When SmCo9Si2 [I41/amd, tetragonal] is calculated with DFT-PBE, the E_form is -0.30 eV per atom.
We ran PET-OMAD-S (machine-learned potential) on La2NP [R-3m, rhombohedral] and found that its E_form is -1.28 eV per atom.
When Ag2Br3 [R-3c, rhombohedral] is calculated with SevenNet-0 (machine-learned potential), the E_form is -0.40 eV per atom.
We ran RPBE on CdZnSn2O6 [R3] (remark: doubtful: it includes the strain energy of another functional's geometry) and found that its E_form is -1.26 eV per atom.
When InGaAlN3 [P3m1] is calculated with DFT (r2SCAN) (remark: doubtful: it includes the strain energy of another functional's geometry), the E_form is -0.66 eV per atom.
We ran PET-OMat-S+D3(BJ) (machine-learned potential) on NaMg4LaP4 [P2/m] and found that its E_form is -0.87 eV per atom.
We ran SevenNet-l3i5 (machine-learned potential) on GaN [P63/mmc] (remark: doubtful: it includes the strain energy of another functional's geometry) and found that its E_form is -0.13 eV per atom. When GaN (P63mc) is measured, the formation enthalpy is -160 kJ/mol.
When NbMoN [P3m1, trigonal] is calculated with SevenNet-l3i5 (machine-learned potential), the E_form is -0.45 eV per atom.
We ran DFT-PBEsol on SnSiO3 [R-3] and found that its E_form is -2.20 eV per atom.
When Al2AsSb [Cm] (Cm order with 44% unlike pairs) is calculated with DFT-PBE, the E_form is -0.30 eV per atom.
When Ce3ZrO8 [C2/m, monoclinic] is calculated with DFT (r2SCAN), the E_form is -3.68 eV per atom.
When Pb5Hg3S4Se4 [R3m, rhombohedral] is calculated with PET-OMat-S (machine-learned potential), the E_form is -0.31 eV per atom.
When WSnTe4 [P-6m2, hexagonal] is calculated with DFT (LDA) (remark: doubtful: it includes the strain energy of another functional's geometry), the E_form is 0.03 eV per atom.
When Al4Ge [R-3m, rhombohedral] is calculated with vdW-DF2, the E_form is -0.01 eV per atom.
We ran SevenNet-0 (machine-learned potential) on LaLuTi2O6 [I-42m, tetragonal] and found that its E_form is -3.20 eV per atom.
When Mg5STe4 [R3m] is calculated with DFT-PBEsol, the E_form is -0.90 eV per atom.